Relaxed structures from a DFT study of these cases:
- an In vacancy with added H near the interface of amorphous HfO2 on amorphous In2O3
- an In vacancy near the interface of amorphous HfO2 on amorphous In2O3

They can include metastable forms and reference structures, such as a clean host or a free molecule. Learned potentials proposed many of the starting structures, and made any amorphous part.

A periodic cell (Hf40In51O158, charge -3), relaxed in r2SCAN:
249
Lattice="11 0 0 0 11 0 0 0 26.2338" pbc="T T T"
O 10.919 9.52 0.031
O 9.541 7.175 0.228
Hf 7.737 8.217 0.177
O 5.9 9.528 0.205
Hf 5.535 5.564 0.294
O 0.028 4.629 0.399
In 9.878 0.277 0.587
O 1.109 0.847 0.576
In 1.821 5.78 0.603
O 3.896 6.575 0.601
O 7.766 0.913 0.727
O 2.744 3.734 0.992
O 2.866 9.679 1.135
In 5.764 0.398 1.357
In 0.792 2.962 1.43
O 3.802 1.31 1.578
In 4.46 8.387 1.56
O 6.534 7.318 1.703
O 8.707 9.376 1.651
O 9.944 2.015 1.857
In 10.713 8.376 1.947
In 7.965 2.898 2.02
O 5.585 4.688 2.074
O 1.477 7.277 2.151
In 2.163 0.158 2.457
O 6.117 2.075 2.607
In 4.199 3.132 2.666
O 1.024 4.763 2.889
O 8.267 4.753 3.01
O 5.662 10.112 3.085
O 0.241 10.195 3.128
O 1.397 1.958 3.285
In 7.524 9.112 3.316
In 6.517 5.957 3.467
O 4.294 7.516 3.499
In 10.169 5.341 3.638
O 9.897 7.444 3.708
In 2.384 6.47 3.836
In 10.306 1.385 3.876
O 8.27 1.978 4.032
O 3.499 4.564 4.163
In 6.355 0.94 4.499
O 2.744 10.524 4.459
O 4.32 2.061 4.565
O 7.121 7.587 4.585
O 10.432 3.393 4.694
In 1.579 3.615 4.664
O 7.946 10.421 4.864
In 4.315 9.032 4.998
In 0.892 9.643 5.154
O 6.448 4.997 5.404
O 2.3 8.037 5.371
In 8.334 3.531 5.506
O 1.237 5.584 5.567
O 10.698 0.45 5.675
O 9.266 5.444 5.706
In 8.94 7.467 5.701
In 4.824 3.713 5.784
O 5.156 10.801 5.989
In 3.234 0.889 6.057
O 6.695 2.366 6.151
O 1.815 2.531 6.422
O 10.382 8.828 6.447
In 9.001 10.495 6.629
O 4.708 7.979 6.805
In 2.641 6.672 7.036
In 10.768 4.847 7.091
O 4.194 5.18 7.19
In 6.04 6.276 7.187
O 9.63 2.979 7.341
O 7.627 7.79 7.311
O 4.239 2.327 7.393
O 1.898 10.812 7.412
In 0.343 1.483 7.521
In 5.991 1.23 7.741
O 7.446 10.702 8.021
O 1.623 4.947 8.122
O 10.149 6.413 8.34
In 5.879 9.143 8.265
O 10.168 10.954 8.373
In 2.967 3.487 8.539
O 7.346 4.947 8.547
O 1.725 7.59 8.621
In 0.282 9.046 8.596
O 4.649 10.86 8.81
In 8.304 6.944 9.184
O 5.936 7.221 9.198
O 1.543 2.01 9.316
In 8.683 3.293 9.29
In 2.647 0.153 9.479
O 6.591 2.213 9.513
O 9.521 8.71 9.711
O 10.524 4.13 9.767
In 0.75 5.912 9.776
In 8.666 10.653 10.007
O 4.047 4.084 10.168
In 6.046 4.371 10.152
O 1.353 9.825 10.339
O 6.509 9.68 10.354
O 9.336 1.652 10.549
In 5.625 0.575 10.72
In 0.373 2.753 11.084
O 3.663 0.907 11.192
O 7.84 4.053 11.224
O 7.929 7.105 11.25
O 3.552 7.352 11.322
In 5.718 7.796 11.272
O 0.379 7.061 11.441
O 1.637 4.689 11.477
O 5.739 5.7 11.797
In 9.642 8.24 11.916
In 1.892 8.509 11.883
In 3.623 5.332 11.952
O 8.799 10.119 12.025
O 6.681 0.993 12.399
In 8.3 2.347 12.363
O 10.191 3.574 12.733
O 1.176 1.713 12.764
In 7.735 5.577 12.789
In 3.21 2.043 12.866
In 0.204 5.416 13.017
O 4.367 3.665 13.133
O 5.786 8.725 13.191
O 0.157 8.961 13.315
O 9.483 6.647 13.436
In 7.288 10.201 13.415
O 3.048 9.089 13.515
O 7.149 3.568 14.03
O 9.177 1.584 14.068
O 3.955 6.081 14.165
O 1.364 4.081 14.322
O 3.64 0.922 14.533
Hf 0.061 2.503 14.499
O 6.725 6.068 14.558
In 1.992 10.458 14.588
O 0.811 6.566 14.713
Hf 4.44 8.121 14.713
Hf 5.353 4.381 14.78
O 8.542 9.078 14.89
Hf 10.466 8.105 15.024
O 6.857 0.397 15.172
O 0.496 0.618 15.273
Hf 7.938 2.305 15.542
Hf 2.36 5.532 15.503
O 9.646 3.695 15.566
O 1.143 8.923 15.766
O 3.529 3.878 15.916
O 5.993 8.407 15.927
Hf 4.845 0.616 16.143
O 3.737 9.805 16.064
O 5.868 2.697 16.183
O 9.281 6.576 16.3
O 3.283 7.226 16.31
Hf 7.178 6.925 16.373
Hf 8.086 10.195 16.549
O 9.072 0.97 16.642
O 0.801 2.567 16.651
O 5.679 5.441 16.664
O 10.078 9.639 16.998
Hf 9.432 4.771 17.217
Hf 0.067 0.777 17.342
Hf 2.313 8.65 17.332
O 8.014 3.334 17.434
O 1.717 5.14 17.389
O 6.183 10.735 17.47
O 3.626 1.226 17.594
Hf 2.515 3.17 17.607
O 7.862 8.451 17.77
Hf 6.212 4.066 17.938
O 1.504 10.464 17.977
O 7.624 5.704 18.204
O 0.68 7.586 18.17
O 4.377 3.502 18.536
O 10.589 4.533 18.811
Hf 9.945 8.683 18.78
O 8.41 10.483 18.852
O 1.502 1.735 18.981
O 10.081 1.611 19.059
Hf 6.539 9.738 19.124
O 3.216 9.074 19.214
Hf 1.202 5.897 19.343
Hf 2.905 0.224 19.355
O 5.845 7.891 19.406
O 2.105 3.957 19.638
O 3.177 6.252 19.629
O 9.109 7.208 19.888
O 4.954 10.835 19.885
Hf 0.23 2.994 20.106
O 6.14 4.525 20.052
Hf 7.177 6.445 20.144
O 10.477 9.928 20.263
Hf 8.938 0.668 20.419
Hf 4.066 3.769 20.485
Hf 4.038 7.694 20.516
O 7.205 1.858 20.597
O 0.555 7.463 20.7
O 3.659 1.792 20.796
O 7.135 10.302 21.088
O 0.28 4.978 21.214
O 1.945 10.799 21.219
O 9.574 2.571 21.342
O 8.41 5.207 21.312
Hf 5.599 0.859 21.499
O 5.514 6.668 21.53
Hf 0.858 9.154 21.731
Hf 7.45 3.545 21.818
Hf 9.908 6.592 21.823
O 1.084 2.532 22.003
O 3.188 4.777 22.009
O 7.827 7.68 21.961
O 5.373 2.934 22.137
O 2.821 8.096 22.069
O 9.333 0.182 22.366
O 10.037 8.581 22.652
O 4.286 10.989 22.73
Hf 2.474 1.112 22.815
Hf 8.056 9.614 22.865
Hf 1.312 4.504 23.027
Hf 10.246 1.851 23.259
O 6.494 4.802 23.251
O 0.624 6.503 23.277
Hf 6.564 6.821 23.351
O 8.208 2.793 23.489
O 6.822 0.342 23.561
Hf 4.461 4.436 23.606
O 6.2 8.848 23.652
O 0.817 0.651 23.797
O 3.014 2.856 23.831
O 1.19 9.081 23.825
O 9.155 6.348 23.875
O 10.742 3.717 24.014
O 4.621 6.46 24.023
Hf 2.674 7.348 24.014
O 2.514 5.28 24.522
Hf 5.072 10.342 24.523
Hf 10.506 7.92 24.678
O 8.633 9.09 24.8
O 3.152 0.444 24.87
O 3.577 8.946 24.891
O 9.396 1.175 25.007
Hf 7.466 1.805 25.085
In 9.417 4.843 25.346
O 6.906 6.613 25.45
O 4.972 3.941 25.521
O 5.501 1.193 25.572
O 1.339 7.462 25.63
Hf 1.849 10.068 25.592
In 3.55 2.268 25.871
O 7.885 3.633 26.172

A periodic cell (Hf40In51O158, charge -1), relaxed in r2SCAN:
249
Lattice="11 0 0 0 11 0 0 0 26.2338" pbc="T T T"
O 10.888 9.524 0.01
Hf 7.709 8.215 0.149
O 9.526 7.176 0.226
O 5.889 9.512 0.191
Hf 5.605 5.506 0.323
O 0.005 4.632 0.437
In 1.852 5.747 0.501
In 9.84 0.272 0.628
O 1.057 0.842 0.605
O 3.948 6.513 0.585
O 7.721 0.937 0.759
O 2.71 3.715 1.017
O 2.834 9.647 1.136
In 5.716 0.356 1.376
In 0.756 2.947 1.447
In 4.438 8.348 1.529
O 3.759 1.287 1.599
O 8.672 9.381 1.622
O 6.538 7.253 1.678
O 9.889 2.029 1.921
In 10.704 8.311 1.882
In 7.886 2.871 2.06
O 5.599 4.585 2.094
O 1.461 7.175 2.097
In 2.115 0.123 2.466
O 6.084 1.966 2.698
In 4.187 3.059 2.709
O 0.955 4.686 2.978
O 5.519 9.954 3.023
O 0.225 10.103 3.079
O 8.161 4.669 3.214
In 7.449 9.102 3.243
O 1.329 1.917 3.317
In 6.302 5.984 3.494
O 4.301 7.35 3.467
In 10.107 5.312 3.635
O 9.864 7.404 3.658
In 2.348 6.374 3.785
In 10.254 1.439 3.943
O 8.224 1.973 4.12
O 3.481 4.481 4.176
O 7.017 7.609 4.544
O 2.7 10.483 4.475
In 6.332 0.911 4.622
O 4.316 1.985 4.65
In 1.574 3.534 4.701
O 7.896 10.373 4.832
O 10.393 3.414 4.895
In 4.279 8.953 4.911
In 0.83 9.561 5.07
O 2.259 7.975 5.278
In 8.163 3.66 5.409
O 6.325 5.002 5.429
O 1.292 5.526 5.612
In 8.839 7.516 5.585
O 10.675 0.405 5.67
O 9.205 5.506 5.753
In 4.747 3.652 5.858
O 5.132 10.639 6.011
In 3.244 0.771 6.12
O 6.671 2.384 6.259
O 1.843 2.428 6.44
O 10.334 8.781 6.414
In 8.97 10.476 6.6
O 4.609 7.885 6.758
In 10.772 4.811 6.956
In 2.623 6.652 6.994
In 5.966 6.234 7.223
O 4.102 5.113 7.257
O 7.597 7.787 7.254
In 0.305 1.467 7.526
O 4.215 2.249 7.488
O 1.84 10.733 7.475
O 9.794 3.02 7.623
In 6.037 1.349 7.96
O 7.4 10.735 7.971
In 5.815 9.181 8.101
O 1.472 4.763 8.204
O 10.114 10.937 8.362
O 7.225 4.9 8.533
O 1.469 7.43 8.489
In 0.318 9.124 8.543
In 2.93 3.433 8.608
O 9.89 5.745 8.72
O 4.607 10.819 8.824
In 8.219 6.994 9.145
O 5.936 7.292 9.137
O 1.429 1.95 9.395
In 9.036 3.801 9.436
In 2.619 0.143 9.477
O 9.52 8.658 9.599
O 6.399 2.083 9.874
In 0.8 5.782 9.859
In 8.586 10.608 9.94
In 6.013 4.271 10.129
O 4.019 4.077 10.195
O 6.546 9.666 10.285
O 1.317 9.814 10.328
O 9.211 1.647 10.507
In 5.457 0.364 10.831
O 10.586 4.168 10.851
In 0.177 2.191 11.184
O 7.845 4.107 11.199
O 7.945 7.152 11.244
O 3.642 7.447 11.249
In 5.763 7.829 11.217
O 3.527 0.845 11.254
O 0.42 7.108 11.364
O 1.862 4.862 11.581
O 5.807 5.718 11.741
In 9.699 8.243 11.802
In 1.936 8.5 11.844
In 3.754 5.43 11.983
O 8.803 10.11 11.99
In 7.84 2.255 12.125
O 6.509 0.781 12.53
In 7.746 5.612 12.758
O 1.183 1.62 12.897
In 3.2 2.115 12.875
In 0.289 5.35 12.86
O 9.807 2.903 13.001
O 4.441 3.669 13.128
O 5.828 8.671 13.186
O 0.16 8.956 13.246
O 9.579 6.523 13.344
O 3.05 9.064 13.5
In 7.361 10.069 13.487
O 9.329 1.725 13.846
O 7.138 3.443 13.921
O 4.058 6.081 14.183
O 1.338 4.038 14.26
O 3.665 0.929 14.499
O 0.944 6.542 14.54
O 6.887 5.947 14.618
In 2.014 10.441 14.569
Hf 0.171 2.486 14.717
Hf 4.454 8.131 14.713
Hf 5.391 4.373 14.788
Hf 10.533 7.979 14.887
O 8.654 9.063 14.989
O 7.012 0.451 15.164
O 0.635 0.625 15.399
Hf 7.933 2.372 15.532
O 9.639 3.712 15.531
Hf 2.407 5.539 15.489
O 1.05 8.906 15.779
O 3.538 3.87 15.878
O 6.024 8.359 15.892
O 3.723 9.804 16.023
Hf 4.849 0.657 16.119
O 5.894 2.718 16.167
O 9.37 6.574 16.291
O 3.273 7.235 16.271
O 9.211 1.072 16.446
Hf 7.253 6.952 16.404
Hf 8.179 10.295 16.617
O 0.786 2.655 16.715
O 5.698 5.471 16.677
Hf 9.46 4.771 17.217
Hf 2.341 8.683 17.306
O 10.122 9.888 17.287
O 8.014 3.342 17.408
O 1.756 5.161 17.364
O 6.124 10.649 17.355
Hf 0.113 0.773 17.456
O 3.63 1.256 17.555
Hf 2.548 3.188 17.631
O 7.97 8.515 17.801
Hf 6.231 4.109 17.958
O 1.581 10.469 17.998
O 0.742 7.571 18.136
O 7.678 5.719 18.196
O 4.399 3.52 18.535
O 10.614 4.56 18.803
Hf 10.074 8.609 18.837
O 8.2 10.801 18.778
O 1.511 1.741 18.984
O 10.073 1.662 19.067
Hf 6.503 9.791 19.095
O 3.29 9.087 19.169
Hf 1.234 5.901 19.336
Hf 2.935 0.241 19.377
O 5.877 7.906 19.386
O 2.117 3.966 19.627
O 3.203 6.249 19.625
O 9.101 7.206 19.912
O 4.97 10.912 19.864
O 6.147 4.561 20.047
Hf 0.229 3.018 20.125
Hf 7.181 6.474 20.158
O 10.398 9.965 20.26
Hf 8.897 0.719 20.417
Hf 4.08 3.8 20.497
Hf 4.051 7.709 20.497
O 7.183 1.912 20.65
O 0.512 7.535 20.616
O 3.655 1.824 20.805
O 7.124 10.314 21.081
O 0.293 5.006 21.198
O 1.927 10.818 21.195
O 8.413 5.219 21.328
O 9.568 2.596 21.362
Hf 5.599 0.892 21.529
O 5.506 6.685 21.507
Hf 0.842 9.187 21.733
Hf 9.904 6.601 21.826
Hf 7.444 3.581 21.865
O 1.078 2.555 22.001
O 3.174 4.789 22.011
O 7.812 7.684 21.975
O 2.793 8.132 22.018
O 5.354 2.973 22.156
O 9.298 0.211 22.381
O 10.023 8.596 22.64
O 4.256 0.008 22.728
Hf 2.455 1.135 22.822
Hf 8.043 9.632 22.85
Hf 1.304 4.513 23.024
O 0.66 6.541 23.218
Hf 10.22 1.861 23.284
O 6.471 4.838 23.266
Hf 6.504 6.86 23.343
O 8.201 2.842 23.543
O 6.785 0.39 23.558
Hf 4.442 4.452 23.615
O 6.174 8.886 23.636
O 0.792 0.665 23.788
O 2.989 2.872 23.839
O 1.178 9.108 23.805
O 9.211 6.347 23.886
O 10.744 3.733 24.026
O 4.566 6.491 23.952
Hf 2.647 7.373 23.969
O 2.489 5.294 24.537
Hf 5.041 10.36 24.523
Hf 10.49 7.936 24.664
O 8.61 9.086 24.783
O 3.118 0.457 24.882
O 3.553 8.957 24.878
O 9.365 1.195 25.045
Hf 7.434 1.82 25.109
In 9.404 4.841 25.362
O 6.886 6.614 25.417
O 4.957 3.934 25.52
O 5.471 1.188 25.603
O 1.328 7.481 25.607
Hf 1.824 10.063 25.596
In 3.526 2.274 25.884
O 7.824 3.682 26.229

A periodic cell (Hf40In51O158, charge -1), relaxed in r2SCAN:
249
Lattice="11 0 0 0 11 0 0 0 26.2338" pbc="T T T"
O 10.901 9.503 0.031
O 9.523 7.141 0.22
Hf 7.722 8.191 0.193
O 5.88 9.501 0.214
Hf 5.585 5.52 0.336
O 0.037 4.619 0.419
In 9.864 0.267 0.6
O 1.096 0.827 0.588
In 1.84 5.766 0.584
O 3.927 6.527 0.576
O 7.752 0.903 0.736
O 2.745 3.725 1.003
O 2.863 9.665 1.131
In 5.754 0.369 1.376
In 0.794 2.955 1.448
In 4.439 8.346 1.539
O 3.797 1.295 1.59
O 6.547 7.25 1.685
O 8.705 9.35 1.65
O 9.94 2.011 1.861
In 10.726 8.352 1.944
In 7.959 2.888 2.049
O 5.594 4.648 2.113
O 1.506 7.266 2.127
In 2.164 0.147 2.463
O 6.114 2.046 2.622
In 4.194 3.105 2.69
O 1.034 4.765 2.92
O 8.255 4.725 3.083
O 5.668 10.08 3.104
O 0.244 10.178 3.117
O 1.405 1.952 3.295
In 7.544 9.107 3.328
In 6.49 5.955 3.496
O 4.317 7.471 3.48
In 10.171 5.331 3.656
O 9.933 7.436 3.724
In 2.386 6.442 3.826
In 10.316 1.374 3.876
O 8.281 1.952 4.038
O 3.506 4.543 4.188
In 6.368 0.923 4.502
O 2.754 10.504 4.46
O 4.33 2.037 4.583
O 7.145 7.579 4.589
O 10.437 3.379 4.703
In 1.58 3.604 4.689
O 7.964 10.413 4.87
In 4.332 9.011 4.964
In 0.896 9.607 5.122
O 2.311 8.014 5.346
O 6.436 5.001 5.432
In 8.347 3.532 5.486
O 1.254 5.566 5.61
O 10.738 0.44 5.67
O 9.277 5.436 5.738
In 8.956 7.459 5.714
In 4.83 3.692 5.796
O 5.182 10.771 5.992
In 3.252 0.866 6.057
O 6.71 2.373 6.143
O 10.396 8.829 6.448
O 1.849 2.536 6.452
In 9.035 10.508 6.616
O 4.713 7.934 6.765
In 2.659 6.659 7.027
In 10.776 4.855 7.132
O 4.196 5.133 7.248
In 6.044 6.247 7.195
O 7.628 7.783 7.322
O 4.262 2.295 7.41
O 9.658 2.967 7.359
O 1.921 10.816 7.422
In 0.369 1.481 7.512
In 6.021 1.21 7.708
O 7.487 10.701 8.018
O 1.634 4.949 8.178
In 5.912 9.112 8.195
O 10.177 6.491 8.321
O 10.203 10.952 8.372
In 3.004 3.496 8.528
O 7.357 4.937 8.582
O 1.771 7.612 8.616
In 0.286 9.027 8.581
O 4.686 10.82 8.773
In 8.316 6.948 9.189
O 5.914 7.198 9.179
In 8.676 3.284 9.281
In 2.671 0.107 9.441
O 1.575 2.007 9.352
O 6.637 2.176 9.505
O 10.472 4.231 9.746
O 9.544 8.717 9.745
In 0.765 5.989 9.773
In 8.728 10.663 9.977
In 6.045 4.351 10.16
O 4.058 3.924 10.258
O 6.569 9.609 10.306
O 1.345 9.832 10.341
In 5.72 0.476 10.626
O 9.378 1.671 10.566
In 0.404 2.858 10.984
O 3.742 0.636 11.203
In 5.697 7.796 11.233
O 7.82 4.027 11.276
O 7.92 7.109 11.251
O 3.529 7.354 11.346
O 1.62 4.718 11.489
O 0.375 7.097 11.464
O 5.723 5.713 11.769
In 3.615 5.33 11.944
In 9.598 8.268 11.929
In 1.883 8.555 11.907
O 8.739 10.178 12.029
O 6.528 1.052 12.436
In 8.284 2.306 12.354
In 3.772 1.911 12.745
O 10.265 3.543 12.69
O 1.545 1.979 12.763
In 7.696 5.599 12.794
In 0.193 5.497 13.014
O 4.431 3.725 13.154
O 5.783 8.728 13.172
O 0.081 8.971 13.318
O 0.895 0.812 13.408
O 9.458 6.63 13.443
In 7.249 10.216 13.438
O 3.045 9.05 13.563
O 9.197 1.611 14.072
O 7.196 3.596 14.119
O 3.942 6.065 14.187
Hf 0.05 2.577 14.425
O 1.246 4.199 14.391
O 3.818 0.957 14.537
O 6.662 6.111 14.565
In 2.205 10.595 14.618
O 0.846 6.703 14.746
Hf 4.465 8.075 14.68
Hf 5.363 4.409 14.828
O 8.566 9.116 14.914
Hf 10.495 8.191 15.042
O 6.893 0.412 15.204
Hf 2.333 5.552 15.523
Hf 7.954 2.299 15.576
O 9.775 3.611 15.695
O 1.09 9.313 15.76
O 3.509 3.865 15.891
O 5.983 8.435 15.926
O 3.743 9.854 16.099
Hf 4.928 0.63 16.223
O 0.996 1.806 16.217
O 5.862 2.677 16.23
O 9.235 6.567 16.28
O 3.215 7.26 16.307
Hf 7.159 6.945 16.41
O 9.146 0.941 16.604
Hf 8.101 10.179 16.596
O 5.659 5.444 16.696
O 10.084 9.658 17.105
Hf 9.399 4.804 17.246
O 1.616 4.973 17.339
Hf 2.304 8.723 17.307
O 8.002 3.333 17.434
O 6.223 10.755 17.52
Hf 10.979 0.681 17.57
Hf 2.559 3.087 17.566
O 3.639 1.185 17.652
O 7.856 8.453 17.774
Hf 6.202 4.062 17.967
O 0.697 7.537 18.042
O 7.605 5.696 18.225
O 1.404 10.384 18.212
O 4.321 3.515 18.494
O 10.557 4.52 18.811
O 1.426 1.773 18.867
Hf 10.034 8.645 18.883
O 8.416 10.499 18.88
O 10.032 1.638 19.099
O 3.271 9.08 19.132
Hf 6.557 9.724 19.168
Hf 1.199 5.876 19.298
Hf 2.916 0.207 19.411
O 5.842 7.879 19.382
O 2.094 3.938 19.624
O 3.149 6.259 19.568
O 9.046 7.234 19.902
O 4.95 10.787 19.946
O 6.089 4.507 20.049
Hf 0.213 3.017 20.139
Hf 7.139 6.436 20.172
O 10.452 9.975 20.318
Hf 8.896 0.666 20.485
Hf 4.037 3.752 20.485
Hf 4.019 7.693 20.473
O 7.177 1.862 20.622
O 0.47 7.531 20.555
O 3.634 1.782 20.776
O 7.152 10.301 21.108
O 0.28 5.002 21.176
O 1.919 10.807 21.226
O 8.4 5.19 21.297
O 9.558 2.569 21.37
O 5.473 6.681 21.498
Hf 5.599 0.846 21.558
Hf 0.848 9.153 21.744
Hf 7.425 3.546 21.848
Hf 9.88 6.591 21.823
O 1.078 2.547 21.999
O 3.173 4.769 21.988
O 7.796 7.655 21.989
O 2.775 8.11 22.006
O 5.34 2.923 22.152
O 9.3 0.191 22.422
O 10.015 8.575 22.642
O 4.241 10.991 22.747
Hf 2.45 1.122 22.847
Hf 8.042 9.605 22.896
Hf 1.301 4.517 23.019
O 6.456 4.826 23.223
O 0.663 6.547 23.181
Hf 10.221 1.87 23.297
Hf 6.482 6.845 23.357
O 6.775 0.367 23.545
O 8.182 2.815 23.518
Hf 4.432 4.437 23.61
O 6.173 8.873 23.648
O 0.791 0.671 23.815
O 2.993 2.863 23.839
O 1.171 9.101 23.82
O 9.22 6.334 23.877
O 10.733 3.746 24.01
O 4.556 6.481 23.951
Hf 2.638 7.36 23.983
O 2.49 5.284 24.509
Hf 5.041 10.348 24.542
Hf 10.489 7.923 24.677
O 8.617 9.08 24.812
O 3.128 0.455 24.887
O 3.548 8.948 24.878
O 9.373 1.201 25.035
Hf 7.439 1.827 25.119
In 9.417 4.862 25.389
O 6.883 6.608 25.419
O 4.977 3.937 25.511
O 5.487 1.182 25.593
O 1.315 7.437 25.605
Hf 1.831 10.071 25.611
In 3.549 2.27 25.888
O 7.852 3.661 26.205

A periodic cell (Hf40In51O158, charge +1), relaxed in r2SCAN:
249
Lattice="11 0 0 0 11 0 0 0 26.2338" pbc="T T T"
O 7.81 3.7 -0.002
O 10.894 9.495 0.015
O 9.543 7.128 0.225
Hf 7.729 8.165 0.183
Hf 5.697 5.409 0.336
O 5.872 9.456 0.263
O 0.037 4.602 0.441
In 1.883 5.703 0.496
O 4 6.396 0.526
In 9.85 0.245 0.594
O 1.099 0.808 0.588
O 7.746 0.91 0.741
O 2.76 3.677 1.001
O 2.836 9.625 1.132
In 5.763 0.32 1.401
In 0.809 2.914 1.418
In 4.379 8.248 1.394
O 3.817 1.252 1.601
O 8.706 9.344 1.639
O 6.62 7.168 1.68
O 9.952 1.988 1.87
In 10.748 8.298 1.878
In 7.962 2.828 2.051
O 5.631 4.559 2.127
O 1.529 7.184 2.073
In 2.176 0.117 2.453
O 6.139 1.979 2.671
In 4.227 3.027 2.716
O 1.054 4.721 2.94
O 0.266 10.126 3.074
O 8.271 4.628 3.157
O 5.683 10.095 3.215
O 1.433 1.925 3.288
In 7.529 9.05 3.288
O 4.324 7.406 3.368
In 6.494 5.895 3.482
In 10.191 5.302 3.635
O 9.975 7.413 3.692
In 2.419 6.364 3.768
In 10.363 1.361 3.874
O 8.323 1.87 4.077
O 3.549 4.445 4.205
In 6.418 0.847 4.544
O 2.776 10.466 4.472
O 7.134 7.527 4.558
O 4.405 1.91 4.654
In 1.608 3.558 4.689
O 10.467 3.355 4.756
In 4.321 8.939 4.838
O 7.967 10.297 4.903
In 0.894 9.511 5.023
O 2.323 7.954 5.27
In 8.343 3.526 5.435
O 6.446 4.921 5.425
O 1.297 5.531 5.59
In 8.966 7.476 5.645
O 10.854 0.419 5.653
O 9.277 5.448 5.707
In 4.853 3.598 5.837
In 3.289 0.775 6.1
O 6.756 2.308 6.185
O 5.207 10.581 6.16
O 1.955 2.508 6.447
O 10.436 8.801 6.438
O 4.691 7.779 6.634
In 9.129 10.522 6.556
In 2.68 6.606 6.982
In 10.781 4.889 7.066
In 6.076 6.202 7.145
O 7.611 7.777 7.231
O 4.231 5.063 7.274
O 9.697 3.009 7.421
In 0.451 1.548 7.514
O 4.294 2.182 7.508
O 2.04 10.794 7.549
In 6.108 1.227 7.818
In 5.877 9.193 7.795
O 7.58 10.694 8.014
O 1.609 4.911 8.154
O 10.327 10.988 8.281
O 10.122 6.408 8.384
In 3.018 3.488 8.532
O 7.287 5.066 8.62
O 1.772 7.557 8.574
In 0.445 9.107 8.55
In 8.289 7.087 9.146
O 4.944 10.74 9.057
O 5.995 7.636 9.202
In 8.739 3.402 9.329
O 1.599 2.023 9.374
In 2.797 0.178 9.522
O 6.714 2.251 9.558
O 9.625 8.826 9.728
In 0.772 5.952 9.765
In 8.909 10.824 9.801
O 10.52 4.211 9.931
O 4.042 4.024 10.235
In 6.031 4.349 10.178
O 1.423 9.876 10.341
O 9.397 1.677 10.622
In 5.76 0.702 10.803
O 7.118 9.899 10.792
In 0.468 2.799 11.117
O 3.77 0.909 11.235
O 7.901 7.13 11.223
In 5.622 7.804 11.235
O 7.827 4.08 11.266
O 0.367 7.089 11.444
O 3.489 7.373 11.357
O 1.633 4.725 11.531
O 5.711 5.747 11.754
In 9.586 8.217 11.85
O 8.225 9.995 11.823
In 1.829 8.566 11.899
In 3.602 5.35 11.973
In 8.317 2.415 12.416
O 6.653 1.107 12.563
O 10.198 3.58 12.779
In 7.671 5.62 12.791
O 1.259 1.842 12.861
In 3.315 2.048 12.875
In 0.158 5.475 12.979
O 5.627 8.79 13.1
O 4.387 3.72 13.157
O 10.887 9.057 13.25
O 9.433 6.651 13.441
O 2.91 9.139 13.557
In 7.032 10.248 13.577
O 9.181 1.605 14.106
O 7.172 3.631 14.088
O 3.912 6.126 14.185
O 1.231 4.267 14.404
Hf 0.033 2.528 14.53
O 6.657 6.112 14.55
O 3.708 0.965 14.564
O 0.818 6.735 14.654
Hf 4.333 8.152 14.697
In 2.047 10.568 14.718
Hf 5.327 4.415 14.823
O 8.426 9.182 14.833
Hf 10.278 8.161 15.015
O 6.829 0.485 15.261
O 0.44 0.619 15.291
Hf 2.338 5.589 15.547
Hf 7.92 2.365 15.604
O 9.633 3.712 15.625
O 1.05 8.883 15.713
O 5.932 8.467 15.825
O 3.472 3.918 15.893
O 3.662 9.861 16.096
Hf 4.835 0.678 16.231
O 5.838 2.752 16.215
O 9.182 6.615 16.242
O 3.221 7.305 16.312
Hf 7.092 6.973 16.394
O 0.833 2.579 16.6
Hf 8.059 10.249 16.583
O 9.082 0.992 16.66
O 5.617 5.489 16.683
O 10.028 9.487 16.889
Hf 9.37 4.835 17.251
Hf 0.061 0.882 17.405
O 1.696 5.168 17.403
Hf 2.256 8.671 17.403
O 7.984 3.364 17.472
O 6.17 10.771 17.516
O 3.6 1.276 17.647
Hf 2.499 3.215 17.659
O 7.775 8.486 17.717
O 1.45 10.497 17.919
Hf 6.184 4.117 17.974
O 7.585 5.748 18.201
O 0.652 7.6 18.164
O 4.343 3.567 18.534
O 10.564 4.56 18.795
Hf 9.936 8.696 18.816
O 8.452 10.461 18.826
O 1.45 1.765 18.961
O 10.032 1.662 19.071
O 3.157 9.121 19.198
Hf 6.538 9.741 19.156
Hf 2.884 0.246 19.397
Hf 1.175 5.917 19.379
O 5.814 7.908 19.361
O 3.13 6.324 19.596
O 2.083 3.976 19.652
O 9.043 7.275 19.876
O 4.927 10.787 19.932
Hf 0.188 3.028 20.143
O 6.115 4.536 20.066
Hf 7.137 6.463 20.18
O 10.484 9.967 20.256
Hf 8.915 0.678 20.442
Hf 4.061 3.759 20.511
Hf 4.016 7.736 20.504
O 7.183 1.86 20.602
O 0.488 7.488 20.672
O 3.649 1.787 20.77
O 7.164 10.308 21.077
O 0.252 4.985 21.21
O 1.913 10.826 21.216
O 8.408 5.205 21.272
O 9.543 2.576 21.369
Hf 5.596 0.854 21.536
O 5.48 6.715 21.487
Hf 0.837 9.169 21.736
Hf 7.441 3.553 21.829
Hf 9.878 6.597 21.84
O 1.062 2.541 22.005
O 3.17 4.775 21.998
O 7.802 7.66 21.985
O 2.779 8.139 22.032
O 5.351 2.926 22.142
O 9.317 0.19 22.381
O 10.015 8.588 22.647
O 4.25 10.994 22.743
Hf 2.441 1.12 22.842
Hf 8.051 9.614 22.888
Hf 1.296 4.499 23.031
O 6.455 4.836 23.199
O 0.653 6.521 23.232
Hf 10.215 1.861 23.294
Hf 6.48 6.851 23.354
O 6.786 0.376 23.541
O 8.178 2.831 23.526
Hf 4.437 4.437 23.611
O 6.178 8.881 23.646
O 0.786 0.663 23.821
O 2.994 2.857 23.833
O 1.175 9.096 23.818
O 9.215 6.328 23.881
O 4.549 6.482 23.913
O 10.738 3.725 24.035
Hf 2.642 7.358 23.977
O 2.498 5.27 24.528
Hf 5.037 10.345 24.525
Hf 10.5 7.91 24.669
O 8.614 9.064 24.804
O 3.128 0.44 24.88
O 3.562 8.929 24.907
O 9.353 1.192 25.032
Hf 7.423 1.822 25.104
In 9.423 4.846 25.388
O 6.889 6.593 25.402
O 5.017 3.876 25.487
O 5.492 1.135 25.611
O 1.333 7.446 25.614
Hf 1.821 10.063 25.595
In 3.567 2.243 25.881
